Simulation summary

r²SCAN gives tetragonal Al4MoNb7 (I4/mmm) a K0 of 166 GPa.
HSE gives NbW3 (P4/mmm) a K0 of 293 GPa.
PET-OMAD-S (machine-learned potential) gives rhombohedral Hg2MgTe4Zn (R3m) a K0 of 41 GPa.
PET-OMAD-S (machine-learned potential) predicts that rhombohedral HgS3SeZn3 (R3m) has a K0 of 67 GPa.
PET-MAD-S 1.6+D3(BJ) (machine-learned potential) gives Ga7AlAs7P (R3m) a K0 of 68 GPa.
PET-MAD-S 1.6 (machine-learned potential) predicts that rhombohedral CsS2Sc (R-3m) has a K0 of 50 GPa.
HSE06+D3(BJ) predicts that monoclinic PSe2TiZr (P2/m) has a K0 of 67 GPa.
DFT-LDA gives hexagonal AsClTe (P63mc) a K0 of 35 GPa.
HSE06+D3(BJ) gives rhombohedral I6Na2Pt (R-3) a K0 of 19 GPa.
PET-MAD-S 1.6 (machine-learned potential) predicts that monoclinic C4MoTi2W (P2/m) has a K0 of 262 GPa.
HSE06+D3(BJ) predicts that Hf3S5Se (Cm) has a K0 of 45 GPa.
HSE predicts that Sc4Bi2AsTe (Cmmm) has a K0 of 72 GPa.
GGA-PBEsol predicts that Au2In3Sn (R3m) has a K0 of 73 GPa.
rVV10 gives trigonal I6MnZn2 (P-31m) a K0 of 22 GPa.
GGA-PBEsol predicts that tetragonal Ag4ScTi3 (I4mm) has a K0 of 118 GPa.
GGA-PBEsol gives YAgIn5 (P4/mmm) a K0 of 62 GPa.